How well do first-principles methods describe RbNaO (P4/nmm)?

### Lattice constant a
| source | value | notes |
|---|---|---|
| expt. | 4.093 Å | anti-PbFCl |
| DFT-r2SCAN | 4.055 Å | calculated |
| DFT-HSE06 | 4.066 Å | calculated |

### Lattice constant c
| source | value | notes |
|---|---|---|
| expt. | 6.531 Å | anti-PbFCl |
| DFT-r2SCAN | 6.493 Å | calculated |
| DFT-HSE06 | 6.549 Å | calculated |